ilmenite-type zinc tin trioxide, biaxially strained by -0.5% in the (101̄0) plane by DFT (PBEsol) => strain energy per atom 0.512 meV/atom, ⟨σ∥⟩ (tension positive) -1.180 GPa
Ga₃P₂N, sheet by DFT (PBEsol) => hole effective mass (harmonic mean over directions) 0.648 mₑ
Nb₆PtAl (space group Pm3̄) by PET-OMAD-S (machine-learned potential) => average volume per atom 17 Å^3/atom
BaSnZr₂O₆ (space group P4/mmm) by PET-MAD-S 1.6 (machine-learned potential) => average volume per atom 15 Å^3/atom
ordered Ge₁.₅Si₁.₅N₄ (space group Pm), biaxially strained by -1% in the (010) plane by DFT (PBEsol) => electron effective mass m* 0.38 mₑ
ordered MoS₁.₅Se₀.₅, sheet by DFT (PBEsol) (remark: doubtful) => ionization potential 5.6 eV
In₂Al₂NSb₃ (space group R3m) by DFT (PBE) => average volume per atom 28 Å^3/atom
Zn2NBr (space group Pnma), +1.2% biaxial strain in the (100) plane by DFT (PBE) (remark: doubtful) => hole effective mass (harmonic mean over directions) 0.726 mₑ